{"compound": "NaDyS2", "space_group": "R-3m", "system": "holes in the valence band", "method": "r2SCAN+SOC", "highest power factor normalised by the relaxation time at room temperature [×10¹⁰ W/(m K² s)]": 14, "highest power factor normalised by the relaxation time at 600 K [×10¹⁰ W/(m K² s)]": 39, "highest power factor normalised by the relaxation time at 900 K [×10¹⁰ W/(m K² s)]": 60}
{"compound": "tricalcium tellurate", "space_group": "P21/c", "system": "at T = 300 K", "method": "r2SCAN meta-GGA", "phonon frequency below which 50% of the heat is carried for a grain size of 100 nm [1/cm]": 80, "phonon frequency below which 90% of the heat is carried for a grain size of 100 nm [1/cm]": 254}
{"compound": "CdZn4Te5", "space_group": "P3m1", "system": "electrons", "method": "r2SCAN+SOC", "thermopower S with 1e+18 carriers/cm³ at 900 K [uV/K]": -410, "thermopower S with 1e+19 carriers/cm³ at 900 K [uV/K]": -232, "thermopower S with 1e+20 carriers/cm³ at 900 K [uV/K]": -130}
{"compound": "IrPS", "space_group": "P213", "system": "at T = 600 K", "method": "r2SCAN meta-GGA", "phonon frequency below which 50% of the heat is carried for a grain size of 100 nm [1/cm]": 104, "phonon frequency below which 90% of the heat is carried for a grain size of 100 nm [1/cm]": 171}
{"compound": "Sc2Se3", "space_group": "R-3", "system": "at 600 K", "method": "r2SCAN meta-GGA", "median mean free path of heat-carrying phonons [nm]": 21, "median heat-carrier speed [km/s]": 2.5, "median heat-carrier lifetime [ps]": 7.9}
{"compound": "Cd2Sn2AsP3", "space_group": "C2", "method": "HSE06+SOC", "number density of carriers of each sign without doping at 600 K [per cm³]": 5.2e+14, "number density of carriers of each sign without doping at 900 K [per cm³]": 2.9e+16}
{"compound": "HfZr3O8", "space_group": "I-42m", "system": "Hf 4f7/2 core level", "method": "HSE06 hybrid DFT", "binding energy below the valence band edge [eV]": 13.48}
{"compound": "BaLaZrN3", "space_group": "P21/m", "system": "at T = 300 K", "method": "r2SCAN meta-GGA", "median mean free path of heat-carrying phonons [nm]": 23, "median heat-carrier speed [km/s]": 2.5, "median heat-carrier lifetime [ps]": 7.9}
{"compound": "SrCaGa2Si2", "space_group": "P63/mmc", "method": "r2SCAN meta-GGA", "Tc using a Morel–Anderson pseudopotential μ* of 0.10 [K]": 9.3, "Tc using a Morel–Anderson pseudopotential μ* of 0.16 [K]": 6.6}
{"compound": "RbNaTiO3", "space_group": "C2/c", "system": "at T = 600 K", "method": "r2SCAN meta-GGA", "median velocity of phonons carrying heat along the worst-conducting direction [km/s]": 2.2, "median relaxation time of heat-carrying phonons along the lowest-κ direction [ps]": 2.9}
{"compound": "thallium manganese trichloride", "space_group": "Pnma", "method": "r2SCAN+U+rVV10 and HSE06", "high-frequency dielectric constant": 3.82, "ε_ion": 8.32, "optical refractive index": 1.95, "optical anisotropy Δn": 0.023, "optical reflectivity at photon energies below Eg": 0.104, "clamped-ion polarisability [Å³ per formula unit]": 14.2, "experimental value": "TlMnCl3 (G0, cubic perovskite, Pm-3m): refractive index = 1.9459 (at 577 nm, 337 K)"}
{"compound": "cesium thioantimonate(V)", "space_group": "Pnma", "method": "r2SCAN and r2SCAN+rVV10", "low-frequency dielectric constant": 7.2}